Computed values

crystal & symmetry & case & functional & result \\
\hline
Mo$_{2}$WTa$_{3}$ & - & (100)-cut slab, thickness t ≈ 9 Å (ordered-cell indices), Cr substitution at the outermost Mo sites & HSE06 hybrid DFT & electron work function 4.8 eV \\
Cd2Hg2ZnS5 & Cm & - & r2SCAN meta-GGA & directionally averaged hole effective mass (harmonic mean) 0.261 m_e \\
rhombohedral Pd$_{3}$Co$_{2}$ & R$\bar{3}$m & (10$\bar{1}$1) face, 4.6 Å thick film & DFT (PBEsol) & surface energy γ 2.1 J m⁻² \\
monoclinic Al$_{2}$Ga$_{3}$InAs$_{6}$ & C2 & (100) face, 18.2 Å thick film & HSE06 hybrid DFT & surface energy γ 0.7 J m⁻² \\